Calculated properties

With r²SCAN, we obtain for a (110) slab of orthorhombic CaCu₂Ga₄Y (Amm2, No. 38) (8.9 Å thick layer) a specific surface energy of 1.31 J/m2.
With HSE, we obtain for a (10-10) slab of hexagonal LuPtSn (P-62m, No. 189) (6.4 Å thick layer) (remark: doubtful: it includes the strain energy of another functional's geometry) a specific surface energy of 1.43 J/m2.
With r²SCAN, we obtain for a (100) slab of tetragonal AlIn₂PSb₂ (I-4m2, No. 119) (4.4 Å thick layer) a specific surface energy of 0.47 J/m2.
Calculations on a (110) slab of monoclinic GaI₅Na₄ (C2/m, No. 12) (8.6 Å thick layer) with N12 (remark: doubtful: it includes the strain energy of another functional's geometry) yield a specific surface energy of 0.15 J/m2.
Calculations on a (11-20) slab of trigonal Cr₂MoN₄Nb (P3m1, No. 156) (7.0 Å thick layer) with HSE (remark: doubtful: it includes the strain energy of another functional's geometry) yield a specific surface energy of 2.57 J/m2.
Calculations on a (001) slab of orthorhombic NTi₂Zn (Cmcm, No. 63) (4.1 Å thick layer) with GGA-PBEsol yield a specific surface energy of 1.84 J/m2.
With GGA-PBEsol, we obtain for a (110) slab of cubic LaN₂ (Fm-3m, No. 225) (8.1 Å thick layer) a specific surface energy of -1.97 J/m2.
With PET-OMat-S (machine-learned potential), we obtain for a (100) slab of tetragonal Co₃Si (I4/mmm, No. 139) (5.3 Å thick layer) a specific surface energy of 2.37 J/m2.
With PET-OMat-S+D3(BJ) (machine-learned potential), we obtain for a (010) slab of monoclinic BrILi₂ (Cm, No. 8) (6.5 Å thick layer) a specific surface energy of 0.28 J/m2.
Calculations on a (001) slab of monoclinic CoRuSi₂ (P2₁, No. 4) (9.2 Å thick layer) with GGA-PBEsol yield a specific surface energy of 2.10 J/m2.
With GGA-PBEsol, we obtain for a (001) slab of tetragonal AuCu₂ (I4₁/amd, No. 141) (23.0 Å thick layer) a specific surface energy of 1.34 J/m2.
Calculations on a (100) slab of tetragonal CaPt₂ScTi (I-4m2, No. 119) (13.1 Å thick layer) with HISS (remark: doubtful: it includes the strain energy of another functional's geometry) yield a specific surface energy of 1.35 J/m2.